bcc-W(110)/S/bcc-W(110) with an interfacial S areal density of 3.5 nm⁻² (listed from the bottom up, close-packed rows parallel) was studied in RPBE (remark: the same calculation in r2SCAN missed its lab check; an idealized interface), where its work of separation for the easiest cleavage plane equals 3.88 J/m^2. hcp Ru(0001) on both sides of 12.3 Cl atoms per nm² (listed from the bottom up, close-packed rows parallel) was studied in RPBE (remark: the same calculation in r2SCAN missed its lab check; an idealized interface; a small or negative work is unsure), where its work of separation for the easiest cleavage plane equals -0.04 J/m^2. Within PBEsol, the Σ31 (7-32)[11-2] symmetric tilt grain boundary in rock-salt TiN (remark: not checked against measurements) is found to have a work of separation of 2.72 J/m^2. Within r2SCAN, the Σ59 (553)[1-10] symmetric tilt grain boundary in diamond-cubic Si (remark: not checked against measurements; may depend on the cell's size) is found to have a work of separation of 2.89 J/m^2. Within PBEsol, O at 3.2 atoms per nm² sandwiched by CsCl-type RhAl(110) on either side (listed from the bottom up, close-packed rows parallel) (remark: the same calculation in r2SCAN missed its lab check; an idealized interface; the parted faces rebuild) is found to have a work of separation for the easiest cleavage plane of 3.37 J/m^2. Within PBEsol, the Σ55 (756)[11-2] symmetric tilt grain boundary in fcc Ir (remark: not checked against measurements) is found to have a work of separation of 4.27 J/m^2. Within r2SCAN, the Σ19 (331)[1-10] STGB in fcc Au (remark: not checked against measurements) is found to have a work of separation of 1.68 J/m^2. the Σ41 (910)[001] symmetric tilt grain boundary in fcc Cu was studied in RPBE (remark: not checked against measurements; may depend on the cell's size), where its work of separation equals 2.03 J/m^2. the (103) twin boundary of MnP-structured NiSi was studied in PBEsol (remark: not checked against measurements; a lower structure may exist; the cut leaves faces that lie above the crystal's plain ones), where its work of separation equals 3.98 J/m^2. the (334)[1-10] STGB in β-Sn was studied in r2SCAN (remark: not checked against measurements; r2SCAN puts another bulk phase lower; a lower structure may exist; the work of separation may be too high; the boundary is a wide layer), where its work of separation equals 0.75 J/m^2. the CsCl-type NiAl(110) / 6.9 Cl atoms per nm² / CsCl-type NiAl(110) junction (listed from the bottom up, close-packed rows parallel) was studied in PBEsol (remark: the same calculation in r2SCAN missed its lab check; an idealized interface; a small or negative work is unsure), where its work of separation for the easiest cleavage plane equals 0.06 J/m^2. O at 3.2 atoms per nm² sandwiched by CsCl-type IrAl(110) on either side (listed from the bottom up, close-packed rows parallel) was studied in RPBE (remark: the same calculation in r2SCAN missed its lab check; an idealized interface; the parted faces rebuild), where its work of separation for the easiest cleavage plane equals 2.97 J/m^2. the Σ85 (920)[001] symmetric tilt grain boundary in fcc Al was studied in RPBE (remark: not checked against measurements), where its work of separation equals 1.34 J/m^2. a junction of two C11b-phase MoSi2(110) electrodes with interfacial Cl at an areal density of 2.8 atoms nm⁻² (listed from the bottom up, close-packed rows parallel) was studied in RPBE (remark: the same calculation in r2SCAN missed its lab check; an idealized interface; the parted faces rebuild), where its work of separation for the easiest cleavage plane equals 2.05 J/m^2. the fcc Rh(111)/C (7.1 atoms/nm²)/fcc Rh(111) interface (listed from the bottom up, close-packed rows parallel, the two leads twinned) was studied in PBEsol (remark: the same calculation in r2SCAN missed its lab check; an idealized interface), where its work of separation for the easiest cleavage plane equals 4.25 J/m^2. the Σ7 (321)[-111] symmetric tilt grain boundary in bcc Nb was studied in RPBE (remark: not checked against measurements; the work of separation may be too high), where its work of separation equals 3.32 J/m^2.